DFT results

Q: What does DFT-PBE give for CoNi<sub>3</sub>GeSi<sub>3</sub> (Pm, monoclinic) (remark: doubtful: the average over energy may be far from the value at the Fermi level itself, and can even change the other way)?
A: The density of states within about 0.2 eV of the Fermi level is 0.284 states/eV per atom.

Q: What does DFT-r2SCAN give for ordered Ta<sub>0.5</sub>Nb<sub>0.5</sub>Bi (Imm2, orthorhombic)?
A: The shear modulus (Hill average) is 47.86 GPa, the Young's modulus (Hill average) is 126.7 GPa, the Poisson's ratio (Hill average) is 0.324, the longitudinal speed of sound in a polycrystal is 3.837 km/s, the transverse speed of sound in a polycrystal is 1.959 km/s and the elastic Debye temperature is 229.7 K.

Task: estimate the PET-OMAD-S (machine-learned potential) result for HfV<sub>4</sub>Si<sub>3</sub> (I4/mcm, tetragonal).
Answer: lowest optical phonon at the zone centre (negative if imaginary) 83.85 cm⁻¹

Q: What does DFT-PBEsol give for LuPb<sub>2</sub>AsSe<sub>6</sub> (P4/mmm, tetragonal)?
A: The calculated band gap is 0.0 eV.

Task: estimate the MACE-MPA-0 (machine-learned potential) result for TiNbRuAl (F-43m, cubic) (pressurized to 10 GPa).
Answer: volume 15 Å³ per atom

Task: estimate the DFT-PBE result for Dy<sub>2</sub>NiAs<sub>2</sub> (P6<sub>3</sub>/mmc, hexagonal).
Answer: lattice constant a 4.097 Å and lattice constant c 14.26 Å

In the lab, SiC (phase not stated) shows a bulk modulus of 220 GPa (approximate).
Task: estimate the SevenNet-l3i5 (machine-learned potential) result for 2H-SiC.
Answer: bulk modulus 216 GPa

Q: What does DFT (LDA) give for AuBiH<sub>4</sub> (Cmmm, orthorhombic) (pressurized to 2 GPa)?
A: The density of states within about 0.2 eV of the Fermi level is 0.244 states/eV per atom.